Formula; Space group; System; Method; Remark; Result
hydroxylated α-Al2O3(0001) slab carrying 15.3 bridging OH groups per square nanometer of surface; -; "Al atom (in C4H10AlO; bonded to O and C, and to 3 O of the surface) of the adsorbed product of the step O-H* + AlMe2(OiPr) → O-AlMe(OiPr)* + CH4, coverage 0.73 × 10¹⁴ cm⁻²"; HSE06 ΔSCF on r2SCAN+rVV10 geometries; "not checked against measurements; the product may have lower forms"; core-level Al 2p3/2 binding-energy shift (relative to Al bonded to O and 2 C in gaseous AlMe2(OiPr)) -1.96 eV
Si0.5Ge0.5(100)-(2×1), with one Cl on each dimer atom; -; "C atom (in C2H5; bonded to 3 H and C) of reacted GaEt3 (split into C4H10ClGa (with Cl from the slab, on Cl) and C2H5 (on Ge)), coverage 0.82 per nm²"; r2SCAN ΔSCF on r2SCAN+rVV10 geometries; "its lab check passed, but had no case like this; one random arrangement of the alloy; other products may be lower"; core-level C 1s binding energy (from the vacuum level of the adsorbate-free surface, calibrated to one measured line) 289.77 eV
aqueous cleavage of the Sn-O bond of Sn(OH)3-OIn(OH)2(H2O) (a cluster model of an oxide of In, Ga, Zn or Sn, such as IGZO or ITO) by F⁻; -; 1 M etchant, 3 more waters treated explicitly, bond from the metal to the incoming group forms first; ωB97M-V/C-PCM//B3LYP-D4; "this method missed its lab check; the change with temperature is unreliable; the metal has fewer neighbors than in many solids, so may react far more easily than its film; the metal may hold too few waters; ωB97M-V's barriers on metals are below measured ones; forms with a further bridge, which can be much lower, were left out"; log10 of the Eyring rate per bond in s⁻¹ (80 °C, 1 mol/L of etchant) 4.6
Ta-for-Se substitution in a freestanding 2H-phase WSe2 monolayer; -; -; rev-vdW-DF2; not checked against measurements; formation energy when neutral (from bcc Ta and solid Se) 4.83 eV
hydrogen-terminated germanium (111) with one Ge-H bond per top-layer atom; -; etch step (*Ge)SiH2(OH) + HCl(g) → *GeH + SiH2Cl(OH)(g) (HCl breaking the last Si-Ge back bond), supercell cross-section 1.25 nm²; HSE06-D3(BJ)//r2SCAN+rVV10 with a ωB97M-V cluster correction; not checked against measurements; "adsorption energy before reaction (negative if bound) -0.29 eV; reaction energy (from the separated reactants to the separated products) -0.62 eV; reaction energy (from the separated reactants to the adsorbed products, before desorption) -0.89 eV; desorption energy of the gaseous product 0.27 eV"
hydroxylated β-Ga2O3(010), with 5.8 terminal OH and 5.8 bridging OH per nm²; -; "surface O atom (bonded to 2 Ga, and to Ga of the adsorbate; 1.7 Å below the adsorbate-free surface's top heavy atom; one of 2 alike) beside the adsorbed product of the step O-H* + O-GaMe2* → (O)2GaMe* + CH4 (earlier: GaMe3 binds at O-H and loses Me as CH4), coverage 0.73 per nm²"; PBEsol ΔSCF on r2SCAN+rVV10 geometries; "its lab check passed, but had no case like this; the product may have lower forms"; "core-level O 1s binding energy (from the vacuum level of the adsorbate-free surface, calibrated to one measured line) 535.65 eV; core-level O 1s binding-energy shift (relative to the substrate's own line) -0.12 eV"
bond scission in RhCl(CO)2* to give RhCl(CO)* and CO* on Rh(111) with a pre-existing C2H5 adlayer of density 5.0 nm⁻²; -; cell cross-section 1.01 nm^2; harmonic transition-state theory on optB88-vdW//rev-vdW-DF2; "the same calculation in rev-vdW-DF2 missed its lab check on clean surfaces' barriers; the saddle has no imaginary mode on a rigid slab; may be too fast, as any rise to the separated fragments isn't counted"; log10 of the reaction probability per collision from the gas (300 °C, if the layer doesn't block it) 0.0
interstitial O near the interface of HfO2/SiO2 on Si(110); -; 4.1 Å into the amorphous HfO2 from interface 3, the second interface of SiO2 with HfO2, bonded to 2 Hf + 1 O at charge 0, bonded to 3 Hf at charge -2; TASK; "one site in one model; one charge is only metastable; the defect moves or rebonds away from this site; its depth differs with its charge; the same calculation in HSE06 missed its lab check"; transition level above valence band of Si (0/-2) -1.94 eV
zinc-blende InP; F-43m; Re on In's site, net spin 1 μB at charge +1 and 0 μB at charge 0; HISS; such values missed their lab check; "emission width at 0 K (electron capture at charge +1) 0.12 eV; emission width at 0 K (hole capture at charge 0) 0.12 eV"
monoclinic ZrO2; -; nitrogen–fluorine complex (N_O–F_i), charge -1, spin 1/2, on the O site with 3 Zr at a mean 2.09 Å, about C1 symmetry, nucleus: O with 4 Zr at 2.13 to 2.33 Å, 2.67 Å from the atom with the most spin; HSE06; this charge is never the stable one; "isotropic ¹⁷O hyperfine coupling a -13.2 MHz; axial ¹⁷O hyperfine coupling b (A∥ = a + 2b) -3.84 MHz; quadrupole coupling eQVzz/h of ¹⁷O -0.90 MHz; field-gradient asymmetry η 0.33; net spin on the atom (in its Voronoi cell) 0.022 electrons; net s spin on the atom (in its PAW sphere) 0.002 electrons"
aqueous-phase scission of the silicon–oxygen bond in SiF3-OSi(OH)3 (a molecular model for SiO2) by the F⁻ ion; -; microsolvated by 2 extra waters, 1 mol/L etchant, associative route; PBE0-D3(BJ)/SMD//B3LYP-D4; "this method missed its lab check; the change with temperature is unreliable"; log10 of the Eyring rate per bond in s⁻¹ (80 °C, 1 mol/L of etchant) 5.3
3C-GaP; -; boron diffusing interstitially, path: the lowest for long-range travel, charge -1; PBEsol; "a rival form or path lies close; not checked against measurements"; "lowest principal value of the saddle's elastic dipole less the ground state's orientation average (positive if it expands the crystal) -5.3 eV; middle principal value of the saddle's elastic dipole less the ground state's orientation average (positive if it expands the crystal) 0.0 eV; highest principal value of the saddle's elastic dipole less the ground state's orientation average (positive if it expands the crystal) 11.9 eV"
unsupported 6-cation-layer ZrO2 (101) slab cleaved from the tetragonal P42/nmc phase; -; indexed to lattice parameters 3.6, 3.6 and 5.2 Å, clean slab, each 45 Å² surface cell containing 1 O vacancy and 2 Dy on second-cation-layer Zr sites; one-shot HSE06 on r2SCAN+rVV10 orbitals and geometries; "the same calculation in r2SCAN+rVV10 missed its lab check; the doped film is only metastable with the dopants in the middle"; segregation energy from the film's middle (negative if favorable) -0.440 eV per Dy
shorted PbZr0.5Ti0.5O3-based FeCAP (P4mm phase, (001) orientation) with Cr(001) electrodes; -; 16 cation planes thick, ending in (Zr,Ti)O2 below and PbO above, ordered alloy, bcc Cr strained to fit the film, abrupt single-domain model; r2SCAN+rVV10; "not checked against measurements; carriers spilled into the film in r2SCAN+rVV10, so barriers and fields reflect a pinned band edge, not the interface"; voltage on the top electrode that makes both polarities equally stable (to first order) -0.10 V
Ta; Im-3m; P migration by the interstitial mechanism, under 1 bar each of PH3 and H2, as if the solution stayed dilute and no compound formed; r2SCAN + harmonic transition-state theory; "not checked against measurements; beyond the dilute limit, so only a formal value"; "log10 of the permeability in atoms/(m s) (100 °C) 9.3; log10 of the permeability in atoms/(m s) (400 °C) 15.7; log10 of the permeability in atoms/(m s) (800 °C) 18.8"
N at a subsurface interstitial site of the Co/Si-terminated CoSi(100) surface; -; weakest-bound N at 5.1 atoms/nm² (4/cell), most stable subsurface site at depth ≤ 2.15 Å, others still adsorbed; rev-vdW-DF2; magnetic, but relaxed without spin; "height of N above the clean surface's top atoms -0.28 Å; distance from N to the nearest Si 1.79 Å; distance from N to the nearest Co 1.97 Å; distance from N to the nearest other N of the layer 2.69 Å; Bader charge of N -1.73 e"
wurtzite AlN; P63mc, hexagonal; chromium substituting for aluminum (CrAl), charge 0, spin 3/2, about Cs symmetry, nucleus: Al with 4 N at 1.89 to 1.90 Å, 3.13 Å from the atom with the most spin; r2SCAN on HSE06 geometries; -; "quadrupole coupling eQVzz/h of ²⁷Al 2.04 MHz; net spin on the atom (in its Voronoi cell) 0.007 electrons"
a-InGaO (In:Ga = 1:5); -; "O atom (bonded to 3 Ga; 3.32 Å from the defect) at interstitial H (charge +1; as a hydroxyl; nearest metals Ga at 2.3 Å, Ga at 2.5 Å, Ga at 2.6 Å, Ga at 2.7 Å and Ga at 2.9 Å)"; r2SCAN; "not checked against measurements; a learned potential made the glass; without the cell's charged background, about 0.2 eV higher per unit of positive charge; with the core hole its sign may differ"; "initial-state O 1s binding-energy shift (relative to its element's mean in the defect-free film) 0.69 eV; initial-state O 1s binding-energy shift (relative to the same atom without the defect) 0.14 eV"
Si(111)-2×2 with adatoms plus rest atoms, clean; -; "surface Si atom (bonded to 3 Si, and to Zr of the adsorbate; 0.3 Å above the adsorbate-free surface's top heavy atom) beside reacted ZrCl4 (split into Cl3Zr (on Si) and Cl (on Si)), coverage 0.65 × 10¹⁴ cm⁻²"; r2SCAN+rVV10; "the real surface's full reconstruction is left out; other products may be lower"; "shortest bond length Si-Si 2.45 Å; longest bond length Si-Si 2.57 Å; bond length Si-Zr (to the adsorbate) 2.74 Å"
gaseous GeHFCl2; -; name: dichlorofluorogermane; binary-encounter-Bethe (BEB) theory on G0W0 levels//ωB97X-D3(BJ); not checked against measurements; electron energy at the peak of the ionization cross section 76 eV
zinc-blende AlAs; -; beryllium–oxygen complex (BeAl–OAs), charge 0, C3v symmetry, local vibrational mode: the 6th highest of 7, in a phonon gap; r2SCAN; -; "share of the mode's kinetic energy (on the defect's O) 0.54; share of the mode's kinetic energy (on a nearby As, the higher in share of 2 such) 0.06; share of the mode's kinetic energy (on a nearby As, the lower in share of 2 such) 0.06; share of the mode's kinetic energy (on an Al 1.93 Å from the defect's O, the highest in share of 3 such) 0.06; share of the mode's kinetic energy (on an Al 1.93 Å from the defect's O, the 2nd highest in share of 3 such) 0.06; share of the mode's kinetic energy (on an Al 1.93 Å from the defect's O, the 3rd highest in share of 3 such) 0.06"
bond-breaking attack of HF with H3O⁺ on the Si–Si bond of the Si model cluster SiH2(OH)-SiH3 in water; -; 1 M pre-complexed etchant, +3 explicit H2O, associative route; DLPNO-CCSD(T)/CBS//B3LYP-D4 plus ωB97M-V/SMD solvation; "this method missed its lab check; the change with temperature is unreliable"; log10 of the Eyring rate per bond in s⁻¹ (80 °C, 1 mol/L of preassociated etchant) -5.6
O interstitial near the amorphous HfO2/amorphous In3GaZn2O8 interface; -; 5.8 Å into the amorphous In3GaZn2O8 from interface 2, bonded to 1 O at charge +2, bonded to 1 Ga + 2 In + 1 Zn at charge -2, Fermi level at the VBM of amorphous In3GaZn2O8, against O2 molecules; r2SCAN; "one site in one model; the defect moves or rebonds away from this site; not converged with the cell's size; its depth differs with its charge; not checked against measurements"; formation energy (charge +1) 1.19 eV
amorphous In-Ga-Zn-O (In:Ga:Zn = 1:2:1); -; "O atom (bonded to 1 In and 2 Ga; 1.79 Å from the defect) at interstitial H (charge +1; as a hydroxyl; nearest metals Zn at 2.4 Å, Ga at 2.4 Å, In at 2.6 Å, In at 2.6 Å and In at 2.7 Å)"; r2SCAN; "such values missed their lab check; a learned potential made the glass"; "quadrupole coupling C_Q of ¹⁷O 5.02 MHz; field-gradient asymmetry η 0.57"
a-InZnO (In:Zn = 5:1); -; In atom (bonded to 6 O at 2.17 to 2.33 Å), quenched sample no. 6, free of defects; HSE06 on r2SCAN geometries; "such values missed their lab check, which had only other elements; a learned potential made the glass"; quadrupole coupling C_Q of ¹¹⁵In 192 MHz
gaseous Ir(PF3); -; name: (trifluorophosphine)iridium; binary-encounter-Bethe (BEB) theory on G0W0 levels//ωB97X-D3(BJ); not checked against measurements; "total electron-impact ionization cross section at 10 eV 0.479 Å²; total electron-impact ionization cross section at 12 eV 1.57 Å²; total electron-impact ionization cross section at 15 eV 3.07 Å²; total electron-impact ionization cross section at 20 eV 5.51 Å²; total electron-impact ionization cross section at 30 eV 9.27 Å²; total electron-impact ionization cross section at 50 eV 12.5 Å²"
tetragonal TaP; I41md, tetragonal; freestanding 3.04 nm thick membrane with (112) surface orientation, made, Ta-terminated upper face, dissimilar lower face, 28 atomic layers; r2SCAN; "magnetic here, unlike the bulk, perhaps spuriously; functionals differ widely on its moments"; "largest atomic magnetic moment 0.44 μB; lowest atomic magnetic moment (negative if opposed to the largest) -0.01 μB; net sum of the atomic magnetic moments (per 56-atom cell) 0.86 μB"
the reaction WO2Cl2* + Si* → WO2Cl* + SiCl* on Si-terminated tetragonal WSi2(112) precovered with 12.9 O per nm²; -; 1.24 nm² cell; optB88-vdW//rev-vdW-DF2; "the same calculation in rev-vdW-DF2 missed its lab check on clean surfaces' barriers; the barrier may be far too high, as the path may not begin at the reactant's lowest pose; the surface itself rearranges; the layer rearranges into a higher form than its reference, and a lower one may exist; may include a further rebuilding of the surface; only an estimate, as no saddle converged; it binds differently on the clean surface"; energy of the transition state less that on the clean surface, both relative to the gas 6.00 eV
4H-SiC; P63mc, hexagonal; ruthenium in an interstitial position (Ru_i), 4H polytype, charge -1, spin 1/2, about C1 symmetry, nucleus: Si with 4 C at 1.76 to 1.90 Å, 3.81 Å from the atom with the most spin; PBEsol on HSE06 geometries; -; net spin on the atom (in its Voronoi cell) 0.009 electrons
hydroxylated wurtzite ZnO(10-10) bearing terminal OH, bridging OH and H2O at 3.0, 3.0 and 3.0 per nm² respectively; -; "surface O atom (bonded to H and Zn, and to Hf of the adsorbate; donating an H bond to O; level with the adsorbate-free surface's top heavy atom) beside reacted Hf(NMe2)4 (turned into C8H25HfN4 (with H from the slab, on O)), coverage 0.75 × 10¹⁴ cm⁻²"; HSE06 ΔSCF on r2SCAN+rVV10 geometries; "its lab check passed, but had no case like this; other products may be lower"; "core-level O 1s binding energy (from the vacuum level of the adsorbate-free surface, calibrated to one measured line) 535.99 eV; core-level O 1s binding-energy shift (relative to the substrate's own line) 1.04 eV"
Ru(0001)-(1×1)-H with H in all fcc hollows; -; "surface Ru atom (bonded to 3 H and 9 Ru, and to Al of the adsorbate; 0.1 Å above the adsorbate-free surface's top heavy atom; one of 2 alike) beside intact adsorbed AlHMe2, coverage 0.99 × 10¹⁴ cm⁻²"; RPBE ΔSCF on r2SCAN+rVV10 geometries; "its lab check passed, but had no case like this; a bond of the surface opens"; "core-level Ru 3d5/2 binding energy (from the Fermi level, calibrated to one measured line) 279.81 eV; core-level Ru 3d5/2 binding-energy shift (relative to the substrate's own line) -0.19 eV"
Si dangling bond back-bonded to two O atoms and one Si atom near the SiO2/Si0.75Ge0.25(110) interface (Si0.75Ge0.25 strained to Si); -; 1.4 Å into the amorphous SiO2 from interface 1, total charge 0, reaction: Si-H + NH3 → Si-NH2 + H2; RPBE; "one path at one site in one model; an end point may not be fully relaxed; not checked against measurements"; reaction energy (final less initial state) 0.00 eV